Calculated properties

compound & space group & case & theory & remark & result \\
\hline
S-adsorbed Ag(111) (θ = 3.5 S/nm², initially adsorbate-free surface) & - & cell area 0.86 nm² & RPBE//r2SCAN+rVV10 & r2SCAN+rVV10 missed its lab check on level shifts & φ 5.44 eV; work function change relative to the unmodified surface 1.18 eV \\
orthorhombic HfO$_2$ & Pca2$_1$, no. 29 & F$_{\mathrm{O}}$–Y$_{\mathrm{Hf}}$ pair, charge -1, spin 1/2, on the O site with 3 Hf at a mean 2.10 Å, about C1 symmetry, nucleus: O with 4 Hf at 2.12 to 2.21 Å, 2.13 Å from the atom with the most spin & DFT-HSE06 & this charge is never the stable one; the electron may be partly the host's own & p-projected spin magnetization within the atom's PAW sphere 0.025 electrons \\
gaseous GeH2(NMe3) & - & name: dihydrido(trimethylamine)germanium & binary-encounter-Bethe (BEB) theory on G0W0 levels//ωB97X-D3(BJ) & not checked against measurements & total electron impact ionisation cross-section at 8 eV 0.150 Å²; total electron impact ionisation cross-section at 10 eV 0.974 Å²; total electron impact ionisation cross-section at 12 eV 2.11 Å²; total electron impact ionisation cross-section at 15 eV 3.89 Å²; total electron impact ionisation cross-section at 20 eV 7.59 Å²; total electron impact ionisation cross-section at 30 eV 12.6 Å² \\
HfZrO$_4$ & Pc, no. 7 & Ga$_{\mathrm{Hf}}$–La$_{\mathrm{Zr}}$ pair, polar orthorhombic phase, Hf and Zr in alternate (001) planes, charge -1, spin 1/2, about C1 symmetry, nucleus: La with 8 O at 2.32 to 2.78 Å, part of the defect, 4.43 Å from the atom with the most spin & DFT-HSE06 & this charge is never the stable one; the isotropic part lacks core polarization & ¹³⁹La isotropic hyperfine coupling constant 59.3 MHz; anisotropic ¹³⁹La hyperfine coupling constant b (A∥ = a + 2b) 22.9 MHz \\
tetragonal rutile SnO$_2$ & - & Cr$_{\mathrm{Sn}}$, lowest formation energy configuration for each q & DFT-HSE06 & not checked against measurements & Ω$_{rel}$ at q = 0 -8.4 Å^3 \\
elementary step NO* → N* + O* on the (100) surface of HfN with mixed Hf/N termination & - & - & optB88-vdW//rev-vdW-DF2 & not checked against measurements & reaction energy relative to isolated adsorbed species, without coadsorbate interactions -1.41 eV \\
amorphous Ga$_2$O$_3$ (a-Ga$_2$O$_3$) & - & H atom (neighbours Ga at 1.62 Å (which has 3 O), Ga at 1.92 Å (4 O); nearest O at 2.38 and 2.64 Å) at an O vacancy holding one H (charge +1; as H on metal; the missing O was bonded to 3 Ga; nearest metals Ga at 1.9 Å, Ga at 2.0 Å, Ga at 2.4 Å, Ga at 2.8 Å and Ga at 3.6 Å) & HSE06 on r2SCAN geometries & such values missed their lab check, which had only other elements; a learned potential made the glass & nuclear quadrupole coupling constant C_Q of ²H 0.073 MHz; EFG asymmetry parameter η 0.26 \\
gaseous Ni(CO)2(NMe3) & - & name: dicarbonyl(trimethylamine)nickel & binary-encounter-Bethe (BEB) theory on G0W0 levels//ωB97X-D3(BJ) & not checked against measurements & total electron impact ionisation cross-section at 50 eV 20.1 Å²; total electron impact ionisation cross-section at 70 eV 22.0 Å²; total electron impact ionisation cross-section at 100 eV 22.3 Å²; total electron impact ionisation cross-section at 200 eV 19.1 Å²; total electron impact ionisation cross-section at 500 eV 12.2 Å²; total electron impact ionisation cross-section at 1000 eV 7.67 Å² \\